We ran rev-vdW-DF2 on r2SCAN+rVV10 geometries on the reaction B-O + HF → B-F + H-O of one molecule with one B-O bond in B-doped silica glass with B/Si = 4/15 (simulated as Si30B8O72) (at one 1.38 Å bond picked for a low product, with the attacked B bonded to 3 O, and the leaving O to 2 B at an angle of 130° to the bond) (remark: barely checked against measurements; the glass is a bond-switching model; probably about 0.2 eV too low, to judge by coupled cluster on molecules) and found that its E(TS) − E(free molecule) − E(empty glass) is 0.40 eV and its barrier height from the molecule's lowest-energy configuration adjacent to the bond is 0.74 eV.
We ran rev-vdW-DF2//r2SCAN+rVV10 on the reaction O-H* + Hf(MeCp)2Me(OMe) → O-Hf(MeCp)2Me* + MeOH (Hf(MeCp)2Me(OMe) = methoxo(methyl)bis(methylcyclopentadienyl)hafnium) at a full inhibitor layer of bis(dimethylamino)dimethylsilane (bound by SiMe2(NMe2)2 + H* → SiC4H12N* + C2H7N; 2.1 per nm²), less one molecule per cell, on amorphous SiO2 with 4.1 OH per nm² (1.45 nm² cell) (remark: not checked against measurements; one patch of a glass that a learned potential made; the reference layer relaxed to a lower form; the slab has a lower form) and found that its transition-state level, with the zero of energy at the separated reactants is 0.00 eV, its transition-state energy relative to the adsorbed state is 0.85 eV, its increase in TS energy caused by the inhibitor, relative to the uninhibited surface, each at its best site is 0.73 eV, its reaction energy with the products still adsorbed, referenced to the separated reactants is -0.20 eV and its E(separated products) − E(separated reactants) is -0.20 eV.
We ran r2SCAN+rVV10 on the reaction Si-H + HBr → Si-Br + H2 of one molecule with one Si-H bond in hydrogenated amorphous silicon carbon nitride (SiCN:H) with 39 at.% H (model composition Si36N22C28H54) (at one 1.5 Å bond picked for a low transition state, with the attacked Si bonded to 1 H, 1 N and 2 C, and the leaving H to 1 Si) (remark: barely checked against measurements; the glass is a bond-switching model; probably about 0.2 eV too low, to judge by coupled cluster on molecules; the highest of 2 saddles) and found that its E(TS) − E(free molecule) − E(empty glass) is 0.32 eV and its barrier height from the molecule's lowest-energy configuration adjacent to the bond is 0.69 eV.
When the reaction Si-CH3 + HCl → Si-Cl + CH4 of one molecule with one Si-CH3 bond in methylated silica glass (SiCOH) with three Si atoms per methyl group (simulation cell Si30C10O55H30) (at one 1.83 Å bond picked as typical, with the attacked Si bonded to 3 O and 1 C, and the leaving C to 3 H and 1 Si at angles of 110°, 110° and 112° to the bond) is calculated with PBE0-D3(BJ) on r2SCAN+rVV10 geometries (remark: barely checked against measurements; the glass is a bond-switching model; probably about 0.2 eV too low, to judge by coupled cluster on molecules), the E(TS) − E(free molecule) − E(empty glass) is 1.85 eV and the barrier height from the molecule's lowest-energy configuration adjacent to the bond is 1.91 eV.
When the reaction Si-Si + H2O → Si-OH + H-Si of one molecule with one Si-Si bond in amorphous SiOₓ with x = 1.75 (modelled as Si40O70) (lowest found in a search over such bonds) is calculated with r2SCAN on r2SCAN+rVV10 geometries (remark: barely checked against measurements; the glass is a bond-switching model; probably about 0.2 eV too low, to judge by coupled cluster on molecules), the E(TS) − E(free molecule) − E(empty glass) is 1.72 eV.
We ran rev-vdW-DF2//r2SCAN+rVV10 on the reaction AlCl3 → AlCl2* + Cl* at a full inhibitor layer of (dimethylamino)trimethylsilane (bound by SiMe3(NMe2) → SiC5H14N* + ½ H2; 2.0 per nm²) on bare W(110) slab (1.48 nm² cell) (remark: not checked against measurements; the inhibitors move aside, over an unknown barrier; the top may be a constrained point on the way into the layer) and found that its transition-state level, with the zero of energy at the separated reactants is -0.65 eV.
When the reaction Hf(NMe2)4 → C8H23HfN4* + H* (by C-H scission; Hf(NMe2)4 = tetrakis(dimethylamido)hafnium) at a full inhibitor layer of pivalic acid (bound by tBuCOOH → C5H9O2* + ½ H2; 3.4 per nm²) on bare Cu(111) slab (1.48 nm² cell) is calculated with r2SCAN+rVV10 (remark: not checked against measurements; the inhibitors move aside, over an unknown barrier), the transition-state level, with the zero of energy at the separated reactants is 0.92 eV and the transition-state energy relative to the adsorbed state is 1.54 eV.
We ran r2SCAN+rVV10 on the reaction [C6H5N]H* + Mo(NtBu)2(NMe2)2 → [C6H5N]Mo(NtBu)2(NMe2)* + HNMe2 (Mo(NtBu)2(NMe2)2 = bis(tert-butylimido)bis(dimethylamido)molybdenum) at a full inhibitor layer of aniline (bound by aniline → C6H6N* + ½ H2; 4.5 per nm²), less one molecule per cell, on pristine TiN(100) (1.78 nm² cell) (remark: not checked against measurements; an unconfirmed saddle) and found that its transition-state level, with the zero of energy at the separated reactants is 0.78 eV and its transition-state energy relative to the adsorbed state is 1.52 eV.
We ran ωB97M-V//r2SCAN+rVV10 on the reaction [C2H3O2]* + Ru(dmpd)2 → dmpd* + [C2H3O2]Ru(dmpd) (Ru(dmpd)2 = bis(2,4-dimethylpentadienyl)ruthenium) at a full inhibitor layer of acetic acid (bound by AcOH + NH2* → C2H3O2* + NH3; 4.3 per nm²) on a-Si3N4 surface bearing 4.3 NH2 groups and 4.3 NH groups per nm² (1.16 nm² cell) (remark: not checked against measurements; from a constrained structure, not a true saddle; its edge-sharing tetrahedra may be unusually reactive; one patch of a glass that a learned potential made; the slab has a lower form) and found that its transition-state level, with the zero of energy at the separated reactants is 4.66 eV and its transition-state energy relative to the adsorbed state is 5.61 eV.
We ran rev-vdW-DF2//r2SCAN+rVV10 on the reaction SiMe3(NMe2) → SiMe3* + NMe2* (SiMe3(NMe2) = (dimethylamino)trimethylsilane) on hydroxylated (-111) surface of monoclinic ZrO2, with 4.5 bridging OH groups per nm² (1.33 nm² cell) (remark: r2SCAN+rVV10 missed its lab check on barriers; the saddle may be that of another motion) and found that its transition-state level, with the zero of energy at the separated reactants is 0.39 eV.
When the reaction Si-C + NH3 → Si-NH2 + H-C of one molecule with one Si-C bond in hydrogenated amorphous silicon carbon nitride (SiCN:H) with 21 at.% H (model composition Si46N32C26H28) (at one 1.91 Å bond picked as typical, with the attacked Si bonded to 2 N and 2 C, and the leaving C to 4 Si at angles of 98°, 118° and 137° to the bond) is calculated with r2SCAN on r2SCAN+rVV10 geometries (remark: barely checked against measurements; the glass is a bond-switching model; this glass's gap and easiest reactions may be those of defects; probably about 0.2 eV too low, to judge by coupled cluster on molecules), the E(TS) − E(free molecule) − E(empty glass) is 2.59 eV and the barrier height from the molecule's lowest-energy configuration adjacent to the bond is 2.85 eV.
When the reaction Si-N + H2O → Si-OH + H-N of one molecule with one Si-N bond in glassy Si2N2O (at one 1.88 Å bond picked for a low transition state, with the attacked Si bonded to 4 N, and the leaving N to 3 Si at angles of 89° and 156° to the bond) is calculated with r2SCAN+rVV10 (remark: barely checked against measurements; a learned potential made the glass; other bonds change too; probably about 0.2 eV too low, to judge by coupled cluster on molecules), the E(TS) − E(free molecule) − E(empty glass) is 0.03 eV and the barrier height from the molecule's lowest-energy configuration adjacent to the bond is 0.11 eV.
We ran ωB97M-V//r2SCAN+rVV10 on the reaction O-H* + Ru(EtCp)2 → O-Ru(EtCp)* + EtCpH (Ru(EtCp)2 = bis(ethylcyclopentadienyl)ruthenium) at a full inhibitor layer of trimethoxy(propyl)silane (bound by Si(nPr)(OMe)3 + H* → SiC5H13O2* + CH4O; 2.5 per nm²) on amorphous HfO2 with 6.7 OH per nm² (1.19 nm² cell) (remark: not checked against measurements; from a constrained structure, not a true saddle; one patch of a glass that a learned potential made) and found that its transition-state level, with the zero of energy at the separated reactants is 3.90 eV, its transition-state energy relative to the adsorbed state is 4.78 eV and its increase in TS energy caused by the inhibitor, relative to the uninhibited surface, each at its best site is 2.99 eV.
We ran HSE06-D3(BJ)//r2SCAN+rVV10 on the reaction O-H* + Ru(EtCp)(dmpd) → O-Ru(dmpd)* + EtCpH (Ru(EtCp)(dmpd) = (2,4-dimethylpentadienyl)(ethylcyclopentadienyl)ruthenium) on Cu2O(100) with 5.6 bridging OH/nm² (model of native copper oxide) (1.43 nm² cell) (remark: r2SCAN+rVV10 missed its lab check on barriers; a higher saddle may lie on the way) and found that its transition-state level, with the zero of energy at the separated reactants is 0.87 eV.
When the reaction HfCp(NMe2)3 → Hf(C5H5)(NMe2)2* + NMe2* (HfCp(NMe2)3 = (cyclopentadienyl)tris(dimethylamido)hafnium) at a full inhibitor layer of hexanethiol (bound by HexSH → C6H13S* + ½ H2; 5.7 per nm²) on bare Ru(0001) slab (1.57 nm² cell) is calculated with r2SCAN+rVV10 (remark: not checked against measurements; a structure isn't fully relaxed; a surface atom is drawn up, over an unknown barrier; from a constrained structure, not a true saddle; the inhibitors move aside, over an unknown barrier), the transition-state level, with the zero of energy at the separated reactants is 6.84 eV, the transition-state energy relative to the adsorbed state is 7.32 eV and the increase in TS energy caused by the inhibitor, relative to the uninhibited surface, each at its best site is 9.33 eV.
When the reaction Ge-O + H2O → Ge-OH + H-O of one molecule with one Ge-O bond in glassy GeO2 (at one 1.75 Å bond picked as typical, with the attacked Ge bonded to 4 O, and the leaving O to 2 Ge at an angle of 122° to the bond) is calculated with PBE0-D3(BJ) on r2SCAN+rVV10 geometries (remark: barely checked against measurements; a learned potential made the glass; probably about 0.2 eV too low, to judge by coupled cluster on molecules; the attacked bond doesn't fully break), the E(TS) − E(free molecule) − E(empty glass) is 0.99 eV.